First-principles data

rev-vdW-DF2 gives SbNO2F6 [Cmmm, no. 65] (at p = 2 GPa) an optical transition energy (median) of 9.313 eV.
SevenNet-0 (machine-learned potential) gives Sc5Mn4Cu [P4/mmm, no. 123] an atomic volume of 16.4 Å^3/atom.
TASK gives ScInTe3 [Cmc21, no. 36] a calculated direct band gap of 1.266 eV.
mTASK gives C20H12I2N4O4 [Cc, no. 9] a hole effective mass m_h* harmonically averaged over directions of 1.434 m0.